Task: estimate the r²SCAN result for Mg6SbPN2 (#121).
Answer: density 3.52 g/cc, formation energy with respect to competing phases 24 meV/atom and cohesive energy (E_coh) 3.38 eV atom⁻¹

Q: What does GGA-PBEsol give for Ag2AlBS4 (I-4)?
A: The density is 4.37 g/cc.

Q: What does r2SCAN+rVV10 give for RbCuSe (Cmcm)?
A: The density is 3.60 g/cc and the cohesive energy (E_coh) is 3.27 eV atom⁻¹.

Task: estimate the r²SCAN result for ScPtZn (#62).
Answer: density 9.82 g/cc, formation energy with respect to competing phases 25 meV/atom, cohesive energy (E_coh) 4.72 eV atom⁻¹ and D(E_F) 0.44 per eV per atom